First-principles data

Task: estimate the Boltzmann equation in r2SCAN result for orthorhombic Al3 O7 Pr1 Sr1 in Cmm2.
Answer: ratio of coherence conductivity κ_c to total lattice thermal conductivity κ_L at 300 K (BTE with the r2SCAN functional) 17.55 %, lattice thermal conductivity anisotropy ratio κ_max/κ_min at 300 K (BTE, r2SCAN) 1.28, worst-direction phonon thermal conductivity k_ph at 300 K (Boltzmann transport, r2SCAN) 2.75 W m-1 K-1, average frequency-normalised phonon linewidth at 300 K (Boltzmann transport, r2SCAN) 2.34 % and orientationally averaged κ_lat at 300 K from r2SCAN 3.09 W m-1 K-1

Q: What does Boltzmann equation in r2SCAN, with Zn's mass set to 112.4 give for monoclinic Hf1 O4 Zn2 in C2/m (temperature: 300, mass of: Zn, mass: 112.4)?
A: The orientation-averaged phonon thermal conductivity at 300 K from the Boltzmann transport equation using r²SCAN and a modified mass for one element is 12.14 W m-1 K-1, the largest principal value of the r2SCAN BTE lattice thermal conductivity tensor at 300 K with the mass of one element artificially altered is 14.66 W m-1 K-1, the lattice thermal conductivity along the least conductive direction at 300 K (BTE, r2SCAN, one element's atomic mass modified) is 8.73 W m-1 K-1, the κ_L,max/κ_L,min at 300 K (r²SCAN, BTE, mass of one element modified) is 1.68, the r2SCAN BTE isotope-pure κ_ph at T = 300 K, averaged over directions, with one element assigned a different mass is 12.38 W m-1 K-1 and the average phonon linewidth-to-frequency ratio at 300 K from the r2SCAN Boltzmann transport equation with the mass of one element modified is 2.07 %.

Q: What does r²SCAN give for Nb2O2(Se2O5)(SeO3)2 in Pc?
A: The bulk modulus K is 36 GPa.

Task: estimate the r²SCAN result for inverse trirutile Mn2TeO6 in P4_2/mnm.
Answer: density 5.69 g/cm^3, formation energy with respect to competing phases 48 meV atom⁻¹ and cohesive energy 4.52 eV per atom
Measurements on it find a density of 5.72 g/cm³ (trirutile, powder, X-ray density).